Compound, System, Method, Remark, Solute–vacancy binding energy for an adjacent Cu vacancy (positive = attraction) [eV]
amorphous Cu50Zr50 with one Cu atom replaced by Pd, mean value over the sites sampled, PBEsol on r2SCAN geometries, not checked against measurements; a learned potential made the glass; sites were chosen for an easy hop of the host's atom, 0.13